DFT results

formula & space group & system & theory & strain-induced change in total energy [meV atom⁻¹] & average of the two in-plane principal stresses (tension taken as positive) [GPa] \\
\hline
LaIrH₆ & R3̄m, rhombohedral & biaxially strained by -1.2% in the (112̄0) plane & r2SCAN meta-GGA & 1.334 & -1.928 \\